{"compound": "adsorbed Al atom on the Al termination of D0_22-ordered Al₃Hf(001)", "system": "surface reconstructed within the as-cleaved cell, lowest-energy structure found", "method": "DFT-r2SCAN", "remark": "not checked against measurements", "Vineyard attempt frequency [THz]": 2.4, "magnitude of the saddle's imaginary frequency [THz]": 1.1}
{"compound": "the Al vacancy on Al-terminated CsCl-type OsAl(100)", "system": "ideal cut, lowest-energy termination", "method": "DFT-r2SCAN", "remark": "not checked against measurements; uses lower magnetic states in which it wasn't relaxed", "Vineyard attempt frequency [THz]": 15, "magnitude of the saddle's imaginary frequency [THz]": 3.5}
{"compound": "missing aluminum atom at the C15 Al₂Lu(100) surface terminated by lutetium", "system": "without reconstruction, thermodynamically most stable termination", "method": "DFT-r2SCAN", "remark": "not checked against measurements; its lowest form is Lu vacancy plus Lu on Al's site; uses lower magnetic states in which it wasn't relaxed; this ideal face wouldn't be stable in equilibrium", "Vineyard attempt frequency (along the faster of two perpendicular surface axes) [THz]": 21, "magnitude of the saddle's imaginary frequency (along the faster of two perpendicular surface axes) [THz]": 3.7}
{"compound": "Ir vacancy on MnP-structured IrSi(011) with Si termination", "system": "without reconstruction, thermodynamically most stable termination", "method": "DFT-r2SCAN", "remark": "not checked against measurements; the perfect crystal would probably distort at 0 K; a lower path may exist; the crystal distorts easily, so it may depend on the cell", "Vineyard attempt frequency (across [100]) [THz]": 380, "magnitude of the saddle's imaginary frequency (across [100]) [THz]": 2.5}
{"compound": "vacant Al site on the (211) surface of cubic L12 Al₃Sc with mixed Al/Sc termination", "system": "without reconstruction, thermodynamically most stable termination", "method": "DFT-r2SCAN", "remark": "not checked against measurements; a lower path may exist; uses lower magnetic states in which it wasn't relaxed", "Vineyard attempt frequency (across [01-1]) [THz]": 210, "magnitude of the saddle's imaginary frequency (across [01-1]) [THz]": 2.0}
{"compound": "the Si vacancy on Rh/Si-terminated MnP-type RhSi(101)", "system": "top atoms shifted to the lowest form found in the cut's own cell", "method": "DFT-r2SCAN", "remark": "not checked against measurements; uses lower magnetic states in which it wasn't relaxed", "Vineyard attempt frequency (along [010]) [THz]": 6.5, "magnitude of the saddle's imaginary frequency (along [010]) [THz]": 3.5}
{"compound": "single silicon atom adsorbed on the Pd/Si-terminated (101̄0) face of Pd₂Si in the Fe₂P structure", "system": "without reconstruction, thermodynamically most stable termination", "method": "DFT-r2SCAN", "remark": "not checked against measurements; the vibrations may not be converged with the k-points; the crystal distorts easily, so it may depend on the cell; may be far off, as the crystal is nearly unstable", "Vineyard attempt frequency (along [001]) [THz]": 1.0}
{"compound": "the Ti adatom on Si/Ti-terminated FeB-type TiSi(001)", "system": "ideal cut, lowest-energy termination", "method": "DFT-r2SCAN", "remark": "not checked against measurements; its lowest form is Ti on Si's site plus Si adatom; a lower path may exist; may include the magnetism of the slab's underside; uses lower magnetic states in which it wasn't relaxed; this ideal face wouldn't be stable in equilibrium", "Vineyard attempt frequency (across [010]) [THz]": 8.2, "magnitude of the saddle's imaginary frequency (across [010]) [THz]": 3.5}